DFT results

* HgSiF6 (P4/mmm): r2SCAN+D3(BJ) crystallographic density D_x 3.931 g/cm^3, mean NN distance 1.857 angstrom, cell length a 4.058 angstrom, cell parameter along the c axis 8.793 angstrom, mean distance d_avg of the 2 nearest atoms from the Si site 1.571 angstrom
* In3SbAs2 (P3m1): DFT (PBEsol) crystallographic density D_x 5.651 g/cm^3, mean NN distance 2.661 angstrom, cell length a 4.401 angstrom, cell parameter along the c axis 10.79 angstrom, mean distance d_avg of the 4 nearest atoms from the Sb site 2.768 angstrom
* LaB2 (I4/mmm): r2SCAN meta-GGA crystallographic density D_x 4.599 g/cm^3, mean NN distance 1.933 angstrom, cell length a 4.068 angstrom, cell parameter along the c axis 7.005 angstrom, average distance from the B site to its first coordination shell 1.531 angstrom
* zinc tungsten oxide (ZnWO3) (R-3c): DFT (PBE) crystallographic density D_x 8.993 g/cm^3, mean NN distance 2.026 angstrom, cell length a 5.454 angstrom, cell parameter along the c axis 12.78 angstrom, mean distance d_avg of the 6 nearest atoms from the W site 2.025 angstrom